Calculations on Mg4SnS5 (Immm) with MS1 yield a hole eff. mass (directional harmonic avg.) of 0.223 m_0. Calculations on MgRb2ICl3 (Immm, #71) with DFT-LDA yield a hole eff. mass (directional harmonic avg.) of 1.148 m_0. Calculations on PbTlFCl2 (P2_1/m, #11) with rVV10 yield a hole eff. mass (directional harmonic avg.) of 1.012 m_0, a G_VRH of 8.43 GPa, an E_VRH of 22.49 GPa and a ν (Hill average) of 0.334. Calculations on SnTiS4 (P222_1, #17) with DFT-LDA (remark: doubtful) yield a hole eff. mass (directional harmonic avg.) of 2.393 m_0. Calculations on Al4As3Sb (P-4m2) with MS-B86bl yield a hole eff. mass (directional harmonic avg.) of 0.257 m_0. With r2SCAN meta-GGA, we obtain for PbLa2CdO6 (R3, #146) (remark: doubtful) a hole eff. mass (directional harmonic avg.) of 1.847 m_0. Calculations on GaLuO3 (R32, #155) with r2SCAN meta-GGA yield a hole eff. mass (directional harmonic avg.) of 2.054 m_0. With r2SCAN+rVV10, we obtain for ordered Sc0.25Ga0.25Al0.5N (Pmm2, #25) (remark: doubtful) a hole eff. mass (directional harmonic avg.) of 0.890 m_0. With DFT (PBEsol), we obtain for Sr2PtO4 (Cmmm) a hole eff. mass (directional harmonic avg.) of 1.408 m_0, a G_VRH of 44.18 GPa, an E_VRH of 115.2 GPa, a ν (Hill average) of 0.304 and a longitudinal wave velocity of the polycrystalline aggregate of 5.013 km/s. Calculations on AlZnIrTi (F-43m, #216) with TASK yield a hole eff. mass (directional harmonic avg.) of 0.604 m_0. Calculations on ordered K2Te0.5Se0.5 (P4/mmm, #123) with vdW-DF3-opt2 (remark: doubtful) yield a hole eff. mass (directional harmonic avg.) of 2.320 m_0. With AK13, we obtain for TlCdCsF4 (I4mm, #107) (remark: doubtful) a hole eff. mass (directional harmonic avg.) of 3.142 m_0. With rVV10, we obtain for ordered SnPtS3Te0.5Se0.5 (Cm, #8) a hole eff. mass (directional harmonic avg.) of 0.348 m_0, a G_VRH of 24.02 GPa, an E_VRH of 60.42 GPa, an ω_max(Γ) of the simulation cell of 306.4 cm⁻¹, a formation energy referenced to the Pm phases of SnPtS3Se and SnPtS3Te of 1.673 meV/atom and a ν (Hill average) of 0.258. Calculations on Y3NO3 (R-3m) with r2SCAN meta-GGA yield a hole eff. mass (directional harmonic avg.) of 0.974 m_0. With AM05, we obtain for AlGaY3N5 (I4mm, #107) (remark: doubtful: the gap is so narrow that the bands may be inverted) a hole eff. mass (directional harmonic avg.) of 0.349 m_0. Calculations on ordered MgS0.8Se0.2 (I4/mmm, #139) with r2SCAN meta-GGA yield a hole eff. mass (directional harmonic avg.) of 0.507 m_0, a G_VRH of 55.27 GPa, an E_VRH of 133.9 GPa, an elastic stiffness constant C11 of 152.8 GPa and an elastic stiffness constant C12 of 36.61 GPa.